When the band of the antisymmetric deformation of CH3 bonded to Al (4 modes per cell) at the reacting site after the step Hf-O-H* + AlMe3 → Hf-O-AlMe2* + CH4 (earlier: HfCl4 binds at O-H and loses Cl as HCl, then H2O replaces the grafted group's Cl with OH, releasing HCl (three times)) on α-cristobalite SiO2(101) slab bearing 4.9 single silanols (≡Si-OH) per square nanometer of surface (lateral cell size 1.6 nm²) is calculated with r²SCAN+rVV10 (remark: such values missed their lab check in r2SCAN+rVV10; the product may have lower forms), the harmonic wavenumber (intensity-weighted mean) is 1444 cm-1 and the harmonic wavenumber with D in place of H is 1043 cm-1.

When the band of the wag of CH2 bonded to three Mo (one mode per cell) at the reacting site after the step Me* → CH2* + H* (earlier: Me is adsorbed alone) on bare Mo(110) (1.1 nm² cell) is calculated with rev-vdW-DF2 (remark: such values missed their lab check in r2SCAN+rVV10; the product may have lower forms), the harmonic wavenumber is 639 cm-1.

We ran PBEsol on the band of the symmetric N-C stretch of CH2 bonded to C and N (mixed with the antisymmetric Hf-N stretch of N bonded to two C and Hf; skeletal bend at N bonded to two C and Hf; the lower in wavenumber of 2 such; one mode per cell) at the reacting site after the step Si-H* + Hf(NEt2)4 → Si-Hf(NEt2)3* + HNEt2 on H-terminated Si(100)-(2×1) (one H per dimer atom) (lateral cell size 1.2 nm²) (remark: the product may have lower forms) and found that its harmonic wavenumber is 550 cm-1.

We ran r²SCAN+rVV10 on the band of the Mo-O stretch of O bonded to Mo and Ru (one mode per cell) at the reacting site after the step MoO2Cl* → MoO2* + Cl* (earlier: MoO2Cl2 dissociates at its bond to Cl) on clean Ru(0001) (lateral cell size 1.0 nm²) (remark: such values missed their lab check in r2SCAN+rVV10; the product may have lower forms) and found that its harmonic wavenumber is 751 cm-1.